DFT results

Formula, Symmetry, Case, Method, Result
NiGeO3, R32, ordered R32 structure with 75% unlike-atom pairs, PET-OMat-S (machine-learned potential), volume 9.9 Å³ per atom
Ta2Pd2AlIn, P-4m2, -, DFT (LDA), energy of formation -0.20 eV per atom